DFT results

Compound  Symmetry  Case  Theory  Remark  Result
HfPd5In4  P4/mmm, tetragonal  -  PET-OMat-S (machine-learned potential)  without LO-TO splitting  highest Γ-point phonon frequency 150 1/cm
Y7Pt3  P63mc, hexagonal  C_{i}^{0}, 40-atom cell  GGA-PBEsol  -  average DOS within approximately ±0.4 eV of the Fermi level 1.230 states/eV per atom
SrCuAl2  R-3m, rhombohedral  -  HISS  -  average DOS within approximately ±0.4 eV of the Fermi level 0.442 states/eV per atom
NbIr3  P63/mmc, hexagonal  -  DFT-LDA  doubtful: it includes the strain energy of another functional's geometry  E_form -0.64 eV/atom
HfNbSn2S8  P3m1, trigonal  vanadium dopant on a Sn site (site 2 of 2), 1 in 6  r2SCAN+D3(BJ)  -  cell parameter a 3.583 Å; lattice parameter c 23.57 Å; ⟨d⟩ from the doped site to its 6 NNs 2.413 Å; volumetric strain based on volume per atom -1.184 %
half-Heusler TiPtGe  -  Rh_{Ti}, 1 in 8  r2SCAN+SOC  doubtful: the moment doesn't fit the electron count, so bands are partly filled on this k-mesh  net spin magnetization integrated over the cell 0.742 Bohr magnetons; maximum local spin moment 0.426 Bohr magnetons; magnitude of the largest atomic orbital magnetic moment 0.198 Bohr magnetons
NbV4Fe5  P4/mmm, tetragonal  (110) facet, 4.0 Å film  PET-OMat-S (machine-learned potential)  -  surface energy γ 2.49 J/m^2
AuCoO2  R-3m  (11-20) surface, 12.9 Å film  GGA-PBEsol  -  maximum local spin moment 1.564 Bohr magnetons
GaAl3PSb3  R3m, rhombohedral  Va_{Ga}^{0}, 32-atom cell, from the pure elements  GGA-PBEsol  -  E_f 2.95 eV
YPt2Pd3  R-3m  -  r2SCAN+SOC  -  average DOS within approximately ±0.4 eV of the Fermi level 0.711 states/eV per atom
Ti2Pt2Co3Cu  Pm, monoclinic  -  r2SCAN meta-GGA  -  magnetic moment per atom 0.45 μ_B/atom
BaIr2GaSn  P4/nmm, tetragonal  Va_{Ga}^{0}, 30-atom cell  r2SCAN meta-GGA  -  average DOS within approximately ±0.4 eV of the Fermi level 0.407 states/eV per atom
Sc3CuAl2  P4/mmm, tetragonal  -  GGA-PBEsol  -  V/N 18.2 A^3/atom
Hf6PtGe2  P31m, trigonal  Ag_{Pt}, 1 in 6  MACE-MPA-0 (machine-learned potential)  -  substitutional energy 3.03 eV
Ca4CuAg3Co2O4S4  C222, orthorhombic  -  HSE06 hybrid DFT  doubtful  maximum local spin moment 2.654 Bohr magnetons
MgRhSb  F-43m  Sn substituting for Mg, 1 in 8  optB88-vdW  doubtful: it includes the strain energy of another functional's geometry  substitutional energy 0.53 eV